Fe4HfSi3 (P4/mmm), -1% biaxial strain in the (001) plane by SCAN => mean atomic volume 11.1 Å³ per atom
Cu₃CsS₂ (C2/m) by BEEF-vdW => mean atomic volume 20.8 Å³ per atom
Li₂Ta₃ (I4/mmm) by r2SCAN => mean atomic volume 17.5 Å³ per atom
AgTi₂ (I4/mmm), under uniaxial strain of +1% in the [100] direction by EAM (force field) => mean atomic volume 18.0 Å³ per atom